{"formula": "Rb2KInF6", "sg": "Fm-3m", "xc": "DFT (PBEsol)", "conduction-band effective mass [m_e]": 0.56}
{"formula": "orthorhombic AgCuS", "sg": "Pnma", "case": "ε_[010] = +1.5%, uniaxial", "xc": "DFT (PBE)", "remark": "doubtful", "conduction-band effective mass [m_e]": 0.48}
{"formula": "orthorhombic BaSrHf2O6", "sg": "Imm2", "xc": "DFT (PBE)", "conduction-band effective mass [m_e]": 0.59}
{"formula": "tetragonal HfSiO4", "sg": "P-421m", "case": "pressure: 2.5 GPa", "xc": "DFT-LDA", "conduction-band effective mass [m_e]": 1.45}
{"formula": "orthorhombic TiGeSi2O8", "sg": "Immm", "case": "biaxially strained by +1% in the (100) plane", "xc": "r2SCAN meta-GGA", "conduction-band effective mass [m_e]": 1.14}
{"formula": "trigonal CsSbP2O8", "sg": "P-3", "xc": "r2SCAN meta-GGA", "conduction-band effective mass [m_e]": 1.05}
{"formula": "trigonal ordered GaTe0.25Se0.75", "sg": "P3m1", "xc": "PBE+rVV10L", "conduction-band effective mass [m_e]": 0.08}
{"formula": "orthorhombic Sr2SnS4", "sg": "Ama2", "case": "ε_[100] = +1%, uniaxial", "xc": "DFT (PBEsol)", "conduction-band effective mass [m_e]": 0.40}
{"formula": "rhombohedral ordered In0.5Ga0.5S", "sg": "R3m", "xc": "r2SCAN+D3(BJ)-ATM", "conduction-band effective mass [m_e]": 0.20}
{"formula": "ZB GaAs", "case": "biaxially strained by -1% in the (001) plane", "xc": "DFT (PBE)", "remark": "doubtful: the gap is so narrow that the bands may be inverted", "conduction-band effective mass [m_e]": 0.01, "expt.": "unstrained GaAs (cubic, F-43m): electron mass 0.067 m_e (300 K)"}
{"formula": "monoclinic TiSnSi2O8", "sg": "C2", "xc": "rSCAN", "remark": "doubtful: the cells may differ in a second way, such as a distortion that only some of them made, so their differences needn't come from the stated change", "conduction-band effective mass [m_e]": 0.99}
{"formula": "monoclinic HfPtS4", "sg": "P2/m", "case": "biaxially strained by -1.2% in the (100) plane", "xc": "DFT (PBE)", "conduction-band effective mass [m_e]": 0.43}